DFT results

When BaGaSb (space group No. 156) is calculated with SevenNet-0+D3(BJ) (machine-learned potential) (remark: doubtful: it relaxed to a cell whose proportions differ from the given one's by over 8%), the elastic modulus C44 is 14.53 GPa, the max. Γ phonon freq. (computed cell) is 136.5 1/cm, the ν_VRH is 0.388, the isotropic aggregate VP is 2.790 km s⁻¹, the aggregate shear-wave velocity VS is 1.192 km s⁻¹ and the Debye characteristic temperature from elastic data is 127.0 K.
We ran PET-MAD-S 1.6 (machine-learned potential) on Cu4Sn2BiSb (space group P-6m2) (1 + 1 superlattice) and found that its elastic modulus C44 is 36.24 GPa, its ν_VRH is 0.325, its isotropic aggregate VP is 3.794 km s⁻¹, its aggregate shear-wave velocity VS is 1.931 km s⁻¹ and its Debye characteristic temperature from elastic data is 239.3 K.
When BaGa₃Ge (space group No. 107) is calculated with PET-MAD-S 1.6 (machine-learned potential), the elastic modulus C44 is 36.70 GPa, the max. Γ phonon freq. (computed cell) is 191.4 1/cm and the ν_VRH is 0.303.
We ran DFT (PBEsol) on GeSe₂ (space group No. 122) and found that its elastic modulus C44 is 21.71 GPa, its ν_VRH is 0.247, its isotropic aggregate VP is 2.652 km s⁻¹, its aggregate shear-wave velocity VS is 1.537 km s⁻¹ and its Debye characteristic temperature from elastic data is 170.0 K.